r2SCAN + spin-orbit coupling predicts that triclinic Ca2InS4 (P-1) has a valence spin splitting of 0.00 meV, a valence spin splitting coefficient α of 0.00 eV Å, a conduction spin splitting of 0.00 meV and a conduction spin splitting coefficient α of 0.00 eV Å.
r2SCAN + spin-orbit coupling gives Y2ZnNiO6 (R-3) a valence spin splitting of 0.00 meV, a valence spin splitting coefficient α of 0.00 eV Å, a conduction spin splitting of 0.00 meV and a conduction spin splitting coefficient α of 0.00 eV Å.
r2SCAN + spin-orbit coupling predicts that Li4PtGeO6 (C2) has a valence spin splitting of 26 meV, a valence spin splitting coefficient α of 0.19 eV Å, a conduction spin splitting of 28 meV and a conduction spin splitting coefficient α of 0.13 eV Å.
r2SCAN + spin-orbit coupling gives RbNaZnS2 (C2/c) a valence spin splitting of 0.00 meV, a valence spin splitting coefficient α of 0.00 eV Å, a conduction spin splitting of 0.00 meV and a conduction spin splitting coefficient α of 0.00 eV Å.
r2SCAN + spin-orbit coupling gives triclinic C22H16N2O14 (P-1) a valence spin splitting of 0.00 meV, a valence spin splitting coefficient α of 0.00 eV Å, a conduction spin splitting of 0.00 meV and a conduction spin splitting coefficient α of 0.00 eV Å.
r2SCAN + spin-orbit coupling predicts that tetragonal Li2AgVS4 (P-42m) has a valence spin splitting of 0.00 meV and a conduction spin splitting of 0.00 meV.
r2SCAN + spin-orbit coupling predicts that PbGa12O19 (P63/mmc) has a valence spin splitting of 0.00 meV, a valence spin splitting coefficient α of 0.00 eV Å, a conduction spin splitting of 0.00 meV and a conduction spin splitting coefficient α of 0.00 eV Å.
r2SCAN + spin-orbit coupling gives monoclinic Li3PoO3(OH) (P21/m) a valence spin splitting of 0.00 meV, a valence spin splitting coefficient α of 0.00 eV Å, a conduction spin splitting of 0.00 meV and a conduction spin splitting coefficient α of 0.00 eV Å.
r2SCAN + spin-orbit coupling gives monoclinic CsKGeSe2S (C2/m) a valence spin splitting of 0.00 meV, a valence spin splitting coefficient α of 0.00 eV Å, a conduction spin splitting of 0.00 meV and a conduction spin splitting coefficient α of 0.00 eV Å.
r2SCAN + spin-orbit coupling predicts that Tl3BiPa2O9 (P-3m1) has a valence spin splitting of 0.00 meV, a valence spin splitting coefficient α of 0.00 eV Å, a conduction spin splitting of 0.00 meV and a conduction spin splitting coefficient α of 0.00 eV Å.
r2SCAN + spin-orbit coupling gives monoclinic AcGaTiO5 (C2/c) a valence spin splitting of 0.00 meV, a valence spin splitting coefficient α of 0.00 eV Å, a conduction spin splitting of 0.00 meV and a conduction spin splitting coefficient α of 0.00 eV Å.
r2SCAN + spin-orbit coupling predicts that monoclinic KAg2PSeS3 (Cm) has a valence spin splitting of 0.00 meV, a valence spin splitting coefficient α of 0.12 eV Å, a conduction spin splitting of 0.00 meV and a conduction spin splitting coefficient α of 0.07 eV Å.
r2SCAN + spin-orbit coupling predicts that orthorhombic ordered Rb0.5Li0.5LaSe2 (Cmcm) has a valence spin splitting of 0.00 meV, a valence spin splitting coefficient α of 0.00 eV Å, a conduction spin splitting of 0.00 meV and a conduction spin splitting coefficient α of 0.00 eV Å.
r2SCAN + spin-orbit coupling gives monoclinic In(TeO3)Cl (P21/c) a valence spin splitting of 0.00 meV, a valence spin splitting coefficient α of 0.00 eV Å, a conduction spin splitting of 0.00 meV and a conduction spin splitting coefficient α of 0.00 eV Å.
r2SCAN + spin-orbit coupling predicts that LuScO3 (P63/mmc) has a valence spin splitting of 0.00 meV, a valence spin splitting coefficient α of 0.00 eV Å, a conduction spin splitting of 0.00 meV and a conduction spin splitting coefficient α of 0.00 eV Å.
r2SCAN + spin-orbit coupling predicts that tetragonal Rb3NiF7 (P4/mbm) has a valence spin splitting of 0.00 meV, a valence spin splitting coefficient α of 0.00 eV Å, a conduction spin splitting of 0.00 meV and a conduction spin splitting coefficient α of 0.00 eV Å.